Simulation summary

O-deficient site (V_O) with 2 H added, close to the a-HfO2/a-SiO2 interface, 0.3 Å into the a-HfO2 from interface 1
functional: hybrid DFT (HSE06)
remark: one site in one model; not checked against measurements
Eb (positive = bound) vs. 2 isolated interstitial H atoms 4.0 Å into a-SiO2, EF at the CBM of a-HfO2: 1.81 eV